Calculated properties

scalar-relativistic r²SCAN run on I + W system (two neutral atoms in free space), lowest electronic state found finished: energy of the next electron configuration found above the lowest (1.2 Å apart) = 0.90 eV, energy of the next electron configuration found above the lowest (1.3 Å apart) = 0.42 eV, energy of the next electron configuration found above the lowest (1.4 Å apart) = 0.19 eV, energy of the next electron configuration found above the lowest (1.5 Å apart) = 0.31 eV, energy of the next electron configuration found above the lowest (1.6 Å apart) = 0.08 eV, energy of the next electron configuration found above the lowest (1.8 Å apart) = 0.04 eV